CaMgSc₄O₈ (calcium magnesium scandium oxide) in R3m, zirconium-on-scandium substitution (Zr_Sc) (4-fold site), 1 in 16; r2SCAN; lattice constant a: 6.270 Å; lattice constant c: 15.55 Å; mean distance from the doped site to its 4 nearest neighbours: 2.007 Å; change in volume per atom: 0.290 %
MgPb₂SSe₂ in Imm2; r2SCAN; lattice constant a: 4.091 Å; lattice constant b: 5.957 Å; lattice constant c: 12.61 Å
CdHg4Se2Te3 in Cm; r2SCAN; lattice constant a: 7.847 Å; lattice constant b: 4.556 Å; lattice constant c: 18.70 Å; density: 7.298 g/cm³; mean distance to the nearest neighbour: 2.755 Å; mean distance from Se to its 4 nearest neighbours: 2.722 Å
CaZnTeO₅ in C2/c, gallium-on-zinc substitution (Ga_Zn), 1 in 4; r2SCAN; lattice constant a: 6.710 Å; lattice constant b: 9.216 Å; lattice constant c: 7.438 Å; mean distance from the doped site to its 4 nearest neighbours: 1.844 Å; change in volume per atom: 0.943 %
5H-CaAlSi, tin-on-silicon substitution (Sn_Si) (site 3 of 3), 1 in 20; r2SCAN; lattice constant a: 4.206 Å; lattice constant c: 21.94 Å; mean distance from the doped site to its 3 nearest neighbours: 2.587 Å; change in volume per atom: 0.839 %
Ga4N3As in Pm; r2SCAN; lattice constant a: 5.924 Å; lattice constant b: 3.368 Å; lattice constant c: 11.08 Å
gamma-CuTi-type TiAg, copper-on-silver substitution (Cu_Ag), 1 in 16; r2SCAN; lattice constant a: 2.892 Å; lattice constant c: 8.117 Å; mean distance from the doped site to its 12 nearest neighbours: 2.868 Å; change in volume per atom: -0.960 %
YBiCl₆ (yttrium bismuth chloride) in C2, selenium-on-chlorine substitution (Se_Cl) (site 2 of 3), 1 in 24; r2SCAN+D3(BJ); lattice constant a: 6.927 Å; lattice constant b: 12.00 Å; lattice constant c: 6.380 Å; mean distance from the doped site to its 2 nearest neighbours: 2.856 Å; change in volume per atom: 0.063 %